First-principles data

Calculations on AuGaSSe (Cm) (biaxial ε∥ = +1%, (001) plane) with PBE+D4 (remark: doubtful) yield a density of states within about 0.2 eV of the Fermi level of 0.138 states/eV per atom.
With DFT (PBEsol), we obtain for Pb2LaNbO6 (C2/m) (remark: doubtful) a hole mass (harmonic mean over directions) of 0.871 m_e.
With DFT (LDA), we obtain for Cd4S2SeTe (Cm) (-3% biaxial strain in the (001) plane, other dimensions held) (remark: doubtful: the gap is so narrow that the bands may be inverted) an electron effective mass of 0.06 m_e.
With MACE-MPA-0 (machine-learned potential), we obtain for Ag2AuSn (F-43m) a volume of 19.5 Å³/atom.
With PET-OMat-S (machine-learned potential), we obtain for ordered Na0.5Li0.5AgTe (P-3m1) an elastic constant C11 of 55.33 GPa, an elastic constant C12 of 38.55 GPa, an elastic constant C13 of 11.88 GPa, an elastic constant C33 of 34.12 GPa and an elastic constant C44 of 1.42 GPa.
Calculations on ThPd2Ge2 (I4/mmm) with PET-OMat-S (machine-learned potential) yield a volume of 19.2 Å³/atom.
Calculations on TiTaC (R3m) with RPBE yield a calculated band gap of 0.00 eV.
With PET-OMat-S+D3(BJ) (machine-learned potential), we obtain for 3R-MoS2 (R3m) (+3.6% uniaxial strain along [11-20]) a lowest optical phonon at the zone centre (negative if imaginary) of 278.1 cm⁻¹.
With AM05, we obtain for ZnMnSSe (R3m) (remark: not the ground state) a magnetic moment of 1.24 μB/atom.
With DFT (LDA), we obtain for IrRhNiAl3 (P4mm) a density of states within about 0.2 eV of the Fermi level of 0.424 states/eV per atom.
With DFT (LDA), we obtain for PbCd4Se5 (Imm2) (remark: doubtful) an electron effective mass of 0.59 m_e.
With PW91, we obtain for Ba2LaTaO6 (C2/m) (-2% biaxial strain in the (001) plane) an energy relative to the unstrained cell of 7.456 meV/atom and a mean in-plane stress, positive in tension of -3.675 GPa.